Calculated properties

r2SCAN + T-matrix predicts that lanthanum replacing gallium in GaP (neutral) (remark: not checked against measurements; rough, as an atom is too loosely held to be harmonic) has a lowest-lying phonon scattering resonance frequency, phase-shift derived, sharp or broad of 1.1 THz. HSE06-D3(BJ)//r2SCAN+rVV10 predicts that the ligand transfer F* + SiCl(CH3)3 → Cl* + SiF(CH3)3, which hands Cl to a top Al atom (originally bonded to 2 O and 2 F) on amorphous Al2O3 surface with an F coverage of 7.2 nm⁻² (1.11 nm² cell) (remark: not checked against measurements; one patch of a glass that a learned potential made; the surface is metastable, as it has a lower form) has a pre-reaction adsorption energy, negative for a bound state of -0.93 eV, a reaction energy from the separated reactants to the separated products of -0.18 eV, a ΔE_rxn (separated reactants → adsorbed products, before desorption) of -0.65 eV and a desorption energy of the gaseous reaction product of 0.48 eV. HSE gives Ge on Si's site near the interface of SiO2 on Si3N4 (0.9 Å into the amorphous SiO2 from interface 2, at a site bonded to 1 N + 3 O) (remark: one site in one model) a total spin magnetization in charge state 0 of 0.00 Bohr magnetons, a d_min of the Ge atom (bond to O, q = 0) of 1.742 angstrom and a net atomic charge on the Ge atom from IAO population analysis, charge state 0 of 1.61 e. HSE06 on r2SCAN geometries gives an In atom (bonded to 5 O; 3.76 Å from the defect) at an O vacancy holding one H (charge -1; as H on metal; the missing O was bonded to 3 In and 1 Ga; nearest metals Ga at 1.8 Å, In at 2.2 Å, In at 2.4 Å, In at 2.7 Å and Ga at 2.8 Å) in In-Ga-O in the amorphous phase (In:Ga at. ratio 1:2) (remark: such values missed their lab check, which had only other elements; a learned potential made the glass; metals trap two of the electrons, and in HSE06 such forms are almost never as stable as charge +1; includes a lasting rearrangement of the glass) a C_Q (e²qQ/h) of ¹¹⁵In of -244 MHz. harmonic transition-state theory on optB88-vdW//rev-vdW-DF2 predicts that the reaction Ru(cymene)(chd)* → Ru(cymene)* + chd* on Ru(0001) precovered with 5.0 O per nm² (1.59 nm² cell, chd: 1,3-cyclohexadiene, cymene: p-cymene) (remark: the same calculation in rev-vdW-DF2 missed its lab check on clean surfaces' barriers; the barrier may be too high, as the path starts above the reactants' lowest state; the path may rise further; any barrier to entering the layer is left out; only an estimate, as no saddle converged; may be too fast, as any rise to the separated fragments isn't counted) has a log10 of the unblocked reaction probability per gas-surface encounter at 300 °C (no blocking by the layer) of -3.4. HISS gives interstitial H near the interfaces of the Si(001)/SiO2/Hf0.5Zr0.5O2 stack (6.5 Å into the Si from interface 1, the upper (001) face of Si against SiO2, bonded to 2 Si at charge +1, bonded to 1 Si at charge -1, Fermi level at the VBM of Si, against H2 molecules) (remark: one site in one model; its depth differs with its charge; not checked against measurements) a formation energy for a defect charge of -1 of 2.80 eV. r2SCAN+rVV10 gives a bilayer of BiTeCl (Te-Bi-Cl from the bottom) midway between AbC AbC and AbC BcA stacking (sites lettered from the bottom, anions in capitals) (remark: not checked against measurements) a bilayer energy minus that of the AbC AbC stacking sequence of 20.77 meV per unit cell, a d_int (distance between the layers' facing atomic planes) of 3.225 angstrom and an out-of-plane potential difference (top minus bottom, in vacuum) of -1921.7 mV. r2SCAN ΔSCF on r2SCAN+rVV10 geometries gives a C atom (in C3H9Si; bonded to 3 H and Si; one of 3 alike) of reacted SiMe3Cl (split into C3H10OSi (with OH from the slab, with no bond to the surface) and Cl (on Ga)) on GaN(0001) with 75% OH and 25% H2O on the top-layer Ga sites (coverage 0.95 per nm²) (remark: not checked against measurements; the slab has an unscreened polarization field; the surface is metastable, as it has a lower form; other products may be lower) a ΔEB(C 1s) relative to C bound to one Si and 3 H in gaseous (CH3)3SiCl of -0.97 eV, a ground-state (initial-state) contribution to the C 1s binding-energy shift relative to C bonded to 3 H and Si in gaseous SiMe3Cl of -0.11 eV and a core-hole screening contribution to the carbon 1s shift relative to C bonded to 3 H and Si in gaseous Me3SiCl of -0.86 eV. r2SCAN-D4//ωB97X-D3(BJ) gives the gas-phase dissociation Ni(allyl)(hfac) → Ni(allyl) + hfac (hfac: hexafluoroacetylacetonato) (remark: not checked against measurements) a BDE(0 K) of 5.31 eV. HSE predicts that Si-site C complexed with H in the vicinity of the interface between SiO2 and basal-plane 4H-SiC (3.8 Å into the 4H-SiC from interface 2, the C face, (000-1), of 4H-SiC against SiO2) (remark: one site in one model; not checked against measurements) has a binding energy relative to an isolated H atom with the Fermi level at the conduction band minimum of 4H-SiC (positive = bound) of 2.31 eV. PBEsol on HSE06 geometries predicts that nitrogen replacing oxygen next to nitrogen replacing oxygen in bixbyite In2O3 (charge +2, spin 1, about C2 symmetry, nucleus: In with 6 O at 2.12 to 2.23 Å, 4.83 Å from the atom with the most spin, mean of 2 alike) (remark: the sign means little, as η is near 1) has a quadrupolar coupling constant CQ of ¹¹⁵In of -102 MHz. rev-vdW-DF2 predicts that MoCl5 on clean Al(111) (coverage 0.91 per nm², intact) has a minimum Mo-Al distance between adsorbate Mo and surface Al of 2.73 angstrom. DD-PBE0 on r2SCAN geometries gives an extra Ba atom in amorphous La2O3 (charge +2, Fermi level at mid-gap, mean over cells' lowest sites) (remark: not checked against measurements; a learned potential made the glass; the glass settled further in some cells) an insertion energy relative to an isolated Ba atom of -4.69 eV. HSE predicts that Al on Hf's site next to a vacancy of O in monoclinic HfO2 (P21/c) (on the O site with 3 Hf neighbours at a mean 2.08 Å, net spin 0 μB at charge +1 and 1 μB at charge 0) has a transition level ε(+/0) measured from the VBM of 4.29 eV and a transition level ε(+/0) measured down from the CBM of 1.43 eV. PBEsol on r2SCAN geometries predicts that Cr substituting for Nb at the (112) coherent twin boundary in Nb (Im-3m, cubic) (after sliding sideways from the ideal structure) (remark: not checked against measurements; the reference site may not be converged; this method finds another magnetic state) has a segregation energy at the site closest to the fault plane (negative = bound) of 0.026 eV. rev-vdW-DF2 gives an adsorbed Cl atom on the Si-terminated NiSi2(111) surface precovered with 7.8 O atoms/nm² (1.15 nm² cell) (remark: the surface itself rearranges; the layer rearranges into a lower form than its reference; an adsorbed state may be short-lived; the layer has a lower arrangement that the search missed; the search may have missed a lower arrangement of the layer; may include a further rebuilding of the surface) a nearest surface Si distance from adsorbate Cl of 2.08 angstrom. GGA-PBEsol predicts that W substituting for Mo at the coincidence interface of tetragonal MoSi2(110) with Ti-terminated TiN(111) (one solute atom per 0.71 nm², matched at 4:9 surface cells, rotated by 0.1°, TiN strained by 0.9% and 0.6%) (remark: the same calculation in r2SCAN missed its lab check; an idealized interface, with no sites tried inside the TiN; the conductor would break within itself first) has a ΔW_sep per solute atom (Rice-Wang), solute on the TiN fracture surface, negative for embrittlement of 4.19 eV. GGA-PBEsol predicts that Ga diffusion along the coincidence interface of Rh(111) with Al-terminated α-Al2O3(0001) (matched at 3:1 surface cells, rotated by 30°, Al2O3 strained by -2.2% and -2.2%) (remark: the same calculation in r2SCAN missed its lab check; an idealized interface; the cell's two interfaces act on each other across the thin layer) has a segregation energy from the Rh lattice interior, most stable bulk site as reference (negative = stable segregation) of -0.30 eV. LAK ΔSCF on r2SCAN geometries gives an O atom (bonded to 4 Hf at 2.12 to 2.29 Å; 4.0 Å from the defect's centre; 4.1 Å into the monoclinic HfO2(010) from the electrode's outer plane) at N on O's site (1.5 Å outside the electrode's outer plane) in a stack of monoclinic HfO2(010) between W(110) electrodes (remark: atoms' shifts narrowly missed their lab check; one small model of the interface; atoms move off their sites; the oxide's binding energies are probably too high) a Fermi-level-referenced O 1s binding energy (calibrated with one measured line) of 531.34 eV. HSE06 (relaxed in HSE06) predicts that H_i in a-In-Si-Zn-O (In:Si:Zn = 3:1:2) (145-atom sample no. 4, Fermi level at the conduction band minimum, against ½H2) (remark: a learned potential made the glass; not checked against measurements) has a formation energy E^f[X^q] of the lowest-energy site, q = +1 of -0.88 eV and an E_form at the most stable site (q = -1, hydride only for q = -1) of 0.43 eV. GGA-PBEsol predicts that non-crystalline Mo36Si54N10 (melt-quenched) (remark: a learned potential made the glass) has a N(EF) of 0.43 states/(eV atom). r²SCAN gives silicon replacing boron next to silicon replacing boron in zincblende BN (in its lowest form at each charge) (remark: not checked against measurements) a minimum principal component of the elastic dipole tensor, charge state +1, Fermi level at the valence band maximum (positive for expansion) of 27.6 eV, a middle eigenvalue of the elastic dipole tensor, charge state +1, EF at the valence band maximum (positive for lattice expansion) of 36.7 eV and a largest principal value of the elastic dipole tensor in charge state +1 with the Fermi level at the VBM (positive for lattice expansion) of 38.2 eV. HSE06 (partly with r2SCAN force constants) + T-matrix and Boltzmann transport predicts that phosphorus replacing nitrogen in beta-Si3N4 (6h N site, charge -2, P relaxed off the site, no free-carrier scattering, 1e20 defects/cm³) (remark: the same calculation in r2SCAN missed its lab check on dopants that give free carriers; the defect's scattering is probably a little low; this method makes the pure crystal's conductivity far too high) has a lattice thermal conductivity perpendicular to the c axis at 300 K of 67.4 W/(m·K) and a phonon thermal conductivity parallel to the c-axis at T = 300 K of 107 W/(m·K). r2SCAN+rVV10 on rev-vdW-DF2 geometries predicts that an ordered monolayer of the amine C12H27N (R-NH2 → RNH2*, R = dodecyl) on pristine (0001) facet of Ti (5.39 molecules per nm², 2 per cell) (remark: this kind of calculation missed its lab check; r2SCAN+rVV10's magnetism here may be an artefact; such changes were mostly too negative; without spin, though the layer may be magnetic; its size may be too small, as electrons may leak into the layer) has a change in work function after coating (Δφ) of -3.20 eV.